DFT results

Sr2AgAuBi2 (P-4m2) / AM05 / DOS near E_F (about ±0.4 eV) 0.108 states/eV per atom / ΔE_mix vs. F-43m SrAuBi and F-43m SrAgBi 2.184 meV atom⁻¹
Mg5Ag5Zn2 (C2/m), Ga substituting for Zn, 1 in 6 / SOGGA11 / substitution energy -0.2 eV